Simulation summary

W_Al in Al3Ta(110) (Al termination, depth 5.3 Å) by rev-vdW-DF2 (remark: this method missed its lab check on pure metals) -> substitution energy (W taken from solid W, Al returned to solid Al) 1.84 eV
Mo substituting for one Rh atom at a depth of 0.2 Å in Al/Rh-terminated RhAl(110) by rev-vdW-DF2 (remark: this method missed its lab check on pure metals) -> substitution energy (Mo taken from solid Mo, Rh returned to solid Rh) 2.80 eV, segregation energy (from the like site 4.3 Å deep, negative if this site is favored) 0.13 eV